{"formula": "FeB-type MnB", "sg": "Pnma", "xc": "r2SCAN", "cohesive energy per atom [eV/atom]": 5.18}
{"formula": "La3CuGeSe7", "sg": "P63", "xc": "r²SCAN+rVV10", "cohesive energy per atom [eV/atom]": 4.96}
{"formula": "hexagonal BIn2O12P3", "sg": "P63/m", "xc": "r2SCAN", "cohesive energy per atom [eV/atom]": 5.39}
{"formula": "ZrSi2", "sg": "Cmcm", "xc": "r²SCAN+rVV10", "cohesive energy per atom [eV/atom]": 5.89}
{"formula": "LaOs2", "sg": "P63/mmc", "xc": "r2SCAN", "cohesive energy per atom [eV/atom]": 6.74}
{"formula": "tetragonal O3PbTi", "sg": "P4mm", "xc": "r2SCAN", "cohesive energy per atom [eV/atom]": 5.75}
{"formula": "beta-pyrochlore CsO6Os2", "xc": "r²SCAN+rVV10", "cohesive energy per atom [eV/atom]": 5.29}
{"formula": "hexagonal CdMg3", "sg": "P63/mmc", "xc": "r2SCAN", "cohesive energy per atom [eV/atom]": 1.63}